Q: What does PBEsol give for Te substituting for I in KI (Pm-3m) (1 in 16)?
A: The net spin moment of the cell is 1 μB.

Task: estimate the PBEsol result for a neutral B-on-Fe antisite defect in calcite-type iron borate (R-3c) (40 atoms/cell).
Answer: net spin moment of the cell 5 μB and largest spin moment on one atom 3.637 μB

Task: estimate the PBEsol result for a P-for-O substitution (site 3 of 3) in brownmillerite-type Sr2In2O5 (dopant: P, 5%).
Answer: net spin moment of the cell 1 μB and largest spin moment on one atom 0.321 μB

Task: estimate the r²SCAN result for a neutral H interstitial in yttrium orthoaluminate (YAlO3) (R32) (40 atoms/cell).
Answer: net spin moment of the cell 1 μB and largest spin moment on one atom 0.287 μB

Task: estimate the PBEsol result for a Cd-for-Al substitution in wurtzite aluminum nitride (P6_3mc) (1 out of 18).
Answer: net spin moment of the cell 0.996 μB and largest spin moment on one atom 0.127 μB

Task: estimate the PBE+D3(BJ) result for a neutral Se-on-W antisite defect (site 1 of 4) in W4SSe7 (P3m1) (36 atoms/cell) (remark: doubtful).
Answer: net spin moment of the cell 0.368 μB and largest spin moment on one atom 0.112 μB

Q: What does r2SCAN+D3(BJ) give for a Zn-for-In substitution (next to 1 In and 3 Te) in In2Ga2STe3 (P3m1) (1 out of 8) (remark: doubtful: the moment doesn't fit the electron count, so bands are partly filled on this k-mesh)?
A: The net spin moment of the cell is 0.757 μB and the largest spin moment on one atom is 0.054 μB.

Q: What does PBE give for a N-for-O substitution in N-phase sodium niobate (dopant: N, 16.7%)?
A: The net spin moment of the cell is 1 μB and the largest spin moment on one atom is 0.499 μB.

Task: estimate the r²SCAN result for a neutral S vacancy (next to 1 Sn and 2 Zr) in ZrSnS4 (Imma) (24 atoms/cell).
Answer: net spin moment of the cell 0.005 μB and largest spin moment on one atom 0.000 μB

Task: estimate the PBE+U result for F substituting for O (3-fold site) in NaBiTi2O6 (C2/m) (1 in 18).
Answer: net spin moment of the cell 1 μB and largest spin moment on one atom 0.567 μB

Task: estimate the RPBE result for S substituting for Cl in H6AlO4Cl (C2/c) (1 in 4).
Answer: net spin moment of the cell 1 μB and largest spin moment on one atom 0.457 μB

Task: estimate the LDA result for a neutral Zr vacancy in tetragonal zirconia (24 atoms/cell).
Answer: net spin moment of the cell 4 μB and largest spin moment on one atom 0.653 μB

Q: What does r²SCAN give for a neutral N vacancy (site 1 of 3) in GaAl5N6 (P31m) (36 atoms/cell)?
A: The net spin moment of the cell is 0.998 μB and the largest spin moment on one atom is 0.205 μB.

Q: What does revPBE give for a Nb-for-Ti substitution (site 2 of 2) in HfZrTi2O8 (P2) (1 out of 4)?
A: The net spin moment of the cell is 0.999 μB and the largest spin moment on one atom is 0.357 μB.

Q: What does PBEsol give for In substituting for Sn in CuSnF6 (P-1) (1 in 4)?
A: The net spin moment of the cell is 5 μB and the largest spin moment on one atom is 0.876 μB.

Q: What does PBEsol give for a neutral In vacancy (site 2 of 2) in In6GaAlN8 (P3m1) (32 atoms/cell)?
A: The net spin moment of the cell is 2.988 μB and the largest spin moment on one atom is 0.498 μB.